First-principles data

At the r2SCAN level, Si on Y's site next to a vacancy of O in cubic Y2O3 (Ia-3) (charge +1, C1 symmetry) shows an average distance between the defect Si atom and 3 neighboring O atoms of 1.733 Å and a net spin magnetic moment of 0 μ_B.
At the RPBE at r2SCAN's lattice level, a Si-for-La substitution adjacent to a N-for-O substitution in hexagonal lanthanum(III) oxide (q = +2, 4-coordinate O site, point group C1) shows an average distance between the defect Si atom and 3 neighboring O atoms of 1.678 Å and a N-O bond distance at the defect site of 1.535 Å.